r2SCAN meta-GGA predicts that the Ga₈SbAs₇ (100) surface (F4̄3m) (terminated by a half layer of Ga over 4 As, from the bulk band edges) has an E_vac − E_CBM of 3.84 eV.